Computed values

Compound	System	Method	Remark	Bader charge of the attacked Ta [e]	Bader charge of the leaving O [e]	Bader charge of the molecule's S [e]	Bader charge of the transferred H [e]
non-crystalline Ta2O5	reaction Ta-O + H2S → Ta-SH + H-O of one molecule with one Ta-O bond, before reaction, molecule adjacent to a single bond of length 1.84 Å selected for low TS energy, target Ta bound to 6 O, departing O bound to 2 Ta with a bond angle of 141°	r2SCAN+rVV10	a learned potential made the glass; other bonds change too	2.98	-1.15	0.04	0.01